{"compound": "reaction NiCp(NO)* → Ni(NO)* + (Cp)* on Si-terminated NiSi2(111) precovered with 7.8 H per nm²", "system": "lateral cell area: 1.15 nm²", "method": "RPBE//rev-vdW-DF2", "remark": "the layer rearranges into a higher form than its reference, and a lower one may exist; the path may rise further; only an estimate, as no saddle converged; the reactant is unbound in this method, so this means little", "intrinsic activation energy of the surface step, from the adsorbed reactant [eV]": 1.43}
{"compound": "scission of surface-bound Mo(CH3)F5 into surface-bound MoF5 and CH3 on Mo(111)", "method": "rev-vdW-DF2", "remark": "this method missed its lab check; a lower path, on which other bonds change too, may exist; only an estimate, as no saddle converged", "intrinsic activation energy of the surface step, from the adsorbed reactant [eV]": 1.11}
{"compound": "reaction Ru(CH3C(O)CC(CH3)O)(acac)* → Ru(acac)* + CH3C(O)CC(CH3)O* on Al-terminated RuAl(100)", "system": "acac: acetylacetonate", "method": "RPBE//rev-vdW-DF2", "intrinsic activation energy of the surface step, from the adsorbed reactant [eV]": 0.95}
{"compound": "Cl elimination from SiClN(C(CH3)(NCH(CH3)2))(CH(CH3)2)* on Ni/Si-terminated NiSi(010), lattice axes ordered b < a < c, yielding SiN(C(CH3)(NCH(CH3)2))(CH(CH3)2)* + Cl*", "method": "rev-vdW-DF2", "remark": "this method missed its lab check", "intrinsic activation energy of the surface step, from the adsorbed reactant [eV]": 0.53}
{"compound": "the reaction RhCl2* → RhCl* + Cl* on Al/Rh-terminated RhAl(110) precovered with 7.9 CH per nm²", "system": "1.01 nm² cell", "method": "rev-vdW-DF2", "remark": "this method missed its lab check on clean surfaces' barriers; the surface itself rearranges; the barrier may be too high, as the path starts above the reactants' lowest state; the saddle has no imaginary mode on a rigid slab; the layer rearranges into a higher form than its reference, and a lower one may exist; the search may have missed a lower arrangement of the layer; the barrier may be too low, as DFT didn't follow the whole path", "intrinsic activation energy of the surface step, from the adsorbed reactant [eV]": 1.46, "activation energy of the reverse reaction from the separately adsorbed products [eV]": 1.12}
{"compound": "N2H4* → NH2NH* + H* on Ir(211) precovered with 12.8 F/nm²", "system": "lateral cell area: 1.09 nm²", "method": "RPBE//rev-vdW-DF2", "remark": "the layer rearranges into a higher form than its reference, and a lower one may exist", "intrinsic activation energy of the surface step, from the adsorbed reactant [eV]": 1.75}
{"compound": "the reaction HCOOH* → CHOH* + O* on Rh(211) precovered with 2.8 CH2CHCH2 per nm²", "system": "1.07 nm² cell", "method": "optB88-vdW//rev-vdW-DF2", "remark": "the same calculation in rev-vdW-DF2 missed its lab check on clean surfaces' barriers; the barrier may be too high, as the path starts above the reactants' lowest state; the layer rearranges into a higher form than its reference, and a lower one may exist", "intrinsic activation energy of the surface step, from the adsorbed reactant [eV]": 1.16, "transition-state energy referenced to the vapor-phase reactant [eV]": 0.51, "transition-state energy relative to that on the clean surface, both referenced to the gas phase [eV]": 0.63}
{"compound": "elementary step AlCl2I* → AlClI* + Cl* on the Al/Cu-terminated θ-CuAl2(101) surface", "method": "rev-vdW-DF2", "remark": "this method missed its lab check", "intrinsic activation energy of the surface step, from the adsorbed reactant [eV]": 0.08, "transition-state energy referenced to the vapor-phase reactant [eV]": -1.62}
{"compound": "reaction Ti(CH3CH(CH3)O)4* → Ti(CH3CH(CH3)O)3(CH3C(CH3)O)* + H* on Si-terminated C54-TiSi2(111) precovered with 2.8 CH3CH(CH3)O per nm²", "system": "lateral cell area: 1.82 nm²", "method": "r²SCAN+rVV10//rev-vdW-DF2", "remark": "the same calculation in rev-vdW-DF2 missed its lab check on clean surfaces' barriers; the surface itself rearranges; the search may have missed a lower arrangement of the layer", "intrinsic activation energy of the surface step, from the adsorbed reactant [eV]": 1.79, "transition-state energy referenced to the vapor-phase reactant [eV]": 0.74}
{"compound": "dissociation step *Ti(HI)(NH)I3 → *Ti(NH)I3 + *HI on the (100) facet of TiN terminated by both N and Ti", "method": "r²SCAN+rVV10//rev-vdW-DF2", "remark": "the same calculation in rev-vdW-DF2 missed its lab check", "intrinsic activation energy of the surface step, from the adsorbed reactant [eV]": 0.08}
{"compound": "reaction Mo(N(CH3)2)4* → Mo(N(CH3)2)3* + N(CH3)2* on Si-terminated tetragonal MoSi2(112) precovered with 4.8 I per nm²", "system": "lateral cell area: 1.65 nm²", "method": "rev-vdW-DF2", "remark": "this method missed its lab check on clean surfaces' barriers; includes a transfer of charge that depends on the cell, and is probably overstated; the surface itself rearranges; the layer rearranges into a higher form than its reference, and a lower one may exist; only an estimate, as no saddle converged", "intrinsic activation energy of the surface step, from the adsorbed reactant [eV]": 1.36}
{"compound": "the reaction AlH3(N(CH3)3)* → AlH2(N(CH3)3)* + H* on Ru(0001) precovered with 9.8 O per nm²", "system": "1.02 nm² cell", "method": "r²SCAN+rVV10//rev-vdW-DF2", "remark": "the same calculation in rev-vdW-DF2 missed its lab check on clean surfaces' barriers; it may split as it lands; the layer rearranges into a higher form than its reference, and a lower one may exist", "intrinsic activation energy of the surface step, from the adsorbed reactant [eV]": 0.78}
{"compound": "scission of surface-bound Pt(CH3)2(CO) into surface-bound Pt(CH3)(CO) and CH3 on Pt(111)", "method": "RPBE//rev-vdW-DF2", "intrinsic activation energy of the surface step, from the adsorbed reactant [eV]": 0.67}
{"compound": "reaction HfH(cyclo[CCHCHCHCH])(Cp)* → HfH(cyclo[CCHCHCHCH])* + (Cp)* on Hf/N-terminated HfN(100)", "method": "RPBE//rev-vdW-DF2", "intrinsic activation energy of the surface step, from the adsorbed reactant [eV]": 1.06}
{"compound": "Co/Si-terminated CoSi2(110): SiI3OC(CH3)(CHC(CH3)(O))* -> SiI2OC(CH3)(CHC(CH3)(O))* + I*", "method": "optB88-vdW//rev-vdW-DF2", "remark": "the same calculation in rev-vdW-DF2 missed its lab check; a lower, chelated state may have been missed; the saddle has no imaginary mode on a rigid slab", "intrinsic activation energy of the surface step, from the adsorbed reactant [eV]": 0.20}
{"compound": "reaction OH* → H* + O* on Ru/Si-terminated CsCl-type RuSi(110) precovered with 12.3 Si per nm²", "system": "lateral cell area: 0.97 nm²", "method": "r²SCAN+rVV10//rev-vdW-DF2", "remark": "the same calculation in rev-vdW-DF2 missed its lab check on clean surfaces' barriers", "intrinsic activation energy of the surface step, from the adsorbed reactant [eV]": 0.80, "activation energy of the reverse reaction from the separately adsorbed products [eV]": 2.22, "transition-state energy relative to that on the clean surface, both referenced to the gas phase [eV]": -1.03}
{"compound": "bond scission in SiH4* giving SiH3* + H* on Si-terminated tetragonal WSi2(112) after adsorption of an additional 14.5 Si atoms nm⁻²", "system": "lateral cell area: 1.24 nm²", "method": "optB88-vdW//rev-vdW-DF2", "remark": "the same calculation in rev-vdW-DF2 missed its lab check on clean surfaces' barriers; the surface itself rearranges; the layer rearranges into a lower form than its reference; an adsorbed state may be short-lived; the search may have missed a lower arrangement of the layer", "intrinsic activation energy of the surface step, from the adsorbed reactant [eV]": 0.44}
{"compound": "reaction Zr(CH3CH(CH2)CH3)Cp2Cl* → ZrCp2Cl* + CH3CH(CH2)CH3* on Al-terminated D023-ZrAl3(110)", "method": "optB88-vdW//rev-vdW-DF2", "remark": "the same calculation in rev-vdW-DF2 missed its lab check; the saddle is mainly another motion than the bond's breaking", "intrinsic activation energy of the surface step, from the adsorbed reactant [eV]": 0.47}
{"compound": "the reaction CHC* → CH* + C* on Al-terminated Ni2Al3(10-11)", "method": "RPBE//rev-vdW-DF2", "intrinsic activation energy of the surface step, from the adsorbed reactant [eV]": 1.39}
{"compound": "CH3C(CH2)CH2(ads) → CH2CCH2(ads) + CH3(ads) on η2-phase CuAl(001), Al/Cu-terminated, Miller indices referred to axes b < c < a", "method": "r²SCAN+rVV10//rev-vdW-DF2", "remark": "the same calculation in rev-vdW-DF2 missed its lab check", "intrinsic activation energy of the surface step, from the adsorbed reactant [eV]": 2.01}
{"compound": "elementary step *Si(CH3)3(OC(CF3)(CHC(CF3)(O))) → *Si(CH3)2(OC(CF3)(CHC(CF3)(O))) + *CH3 over Cu(111)", "method": "RPBE//rev-vdW-DF2", "remark": "the reactant is unbound in this method, so this means little", "intrinsic activation energy of the surface step, from the adsorbed reactant [eV]": 2.09}
{"compound": "the reaction Ni(CH3)Cl* → NiCl* + CH3* on Al-terminated NiAl(100)", "method": "RPBE//rev-vdW-DF2", "remark": "the saddle has no imaginary mode on a rigid slab", "intrinsic activation energy of the surface step, from the adsorbed reactant [eV]": 0.45}